Computed values

Compound, Case, Method, Remark, ⁶⁷Zn C_Q [MHz]
amorphous In-Zn-O with In:Zn = 1:5, "Zn atom (bonded to 4 O; to 5 O without the defect; 2.55 Å from the defect) at interstitial H (charge -1; as a hydroxyl; nearest metals Zn at 2.5 Å, Zn at 2.5 Å, Zn at 2.6 Å, Zn at 2.7 Å and In at 2.9 Å)", HSE06 on r²SCAN geometries, "such values missed their lab check; a learned potential made the glass; it may ionize in a larger cell; metals trap two of the electrons, and in HSE06 such forms are almost never as stable as charge +1; includes a lasting rearrangement of the glass", 34.2